Task: estimate the HSE06@PBE result for trigonal InAl2N3 [#164] ((0001) biaxial strain, ε∥ = +2%, ε⊥ = 0).
Answer: calculated band gap 3.16 eV

Q: What does HSE give for tetragonal ordered Ga0.8Al0.2As [#82] ((001) biaxial strain, ε∥ = -2.4%, ε⊥ = 0)?
A: The calculated direct gap Eg,dir is 1.955 eV.
As measured, Ga0.8Al0.2As (alloy, F-43m) has a band gap of 1.7 eV (film, host layers of quantum well solar cell).

Task: estimate the GGA-PBE result for HfRhGe [P-62m].
Answer: DOS within ~0.2 eV of EF 0.640 states/eV per atom

Task: estimate the GGA-PBEsol result for tetragonal CuCoW2 [#123].
Answer: E_form 0.40 eV/atom

Task: estimate the PBE+U result for cubic MnAuCs2F6 [#225].
Answer: net magnetization 0.40 Bohr magnetons per atom

Task: estimate the PET-OMat-S (machine-learned potential) result for rhombohedral Pt3CoTiSi10 [#160].
Answer: C44 28.92 GPa, Poisson's ratio from the Hill-averaged bulk and shear moduli 0.364, polycrystalline longitudinal sound velocity 5.172 km s⁻¹, transverse sound velocity vt of the polycrystalline aggregate 2.391 km s⁻¹ and ΘD (elastic) 320.2 K

Task: estimate the GGA-PBE result for cubic Sc3BTl [#221].
Answer: B0 77 GPa

Task: estimate the GGA-PBEsol result for orthorhombic ZrHf2Y [#25].
Answer: B0 85 GPa